Computed values

Within TASK, K2MoF5 (P4/mmm) (remark: not the ground state) is found to have a net magnetization of 0.38 Bohr magnetons per atom.
Within PBEsol, rhombohedral FeLaO3 (uniaxial strain ∥ [0001]: -3%, transverse dimensions constant) is found to have a net magnetization of 0.54 Bohr magnetons per atom. In the lab, unstrained FeLaO3 (orthorhombic perovskite, Pnma) shows a saturation moment per atom of 0.0088 μB (single crystal, in a saturating field, weak ferromagnetic moment of canted antiferromagnet).
tetragonal VRuTaO6 (vanadium ruthenium tantalum oxide) (P42nm) was studied in HSE06, where its net magnetization equals 0.22 Bohr magnetons per atom.
VCo2Zn (Fm-3m) was studied in r2SCAN, where its net magnetization equals 0.28 Bohr magnetons per atom.
tetragonal intermetallic HfScCu (P4/nmm) (in the unit cell of HfTiCu) was studied in vdW-DF2, where its net magnetization equals 0.17 Bohr magnetons per atom.
monoclinic CrCuTe4 (chromium copper telluride) (P2/m) (biaxially strained by +3% in the (100) plane) was studied in PBEsol, where its net magnetization equals 0.44 Bohr magnetons per atom.
rhombohedral AuCrO2 (gold chromium oxide) (R-3m) (in the unit cell of AuNiO2) was studied in BEEF-vdW, where its net magnetization equals 0.75 Bohr magnetons per atom.
Within HSEsol, cubic intermetallic NbCuCo4 (F-43m) is found to have a net magnetization of 1.06 Bohr magnetons per atom.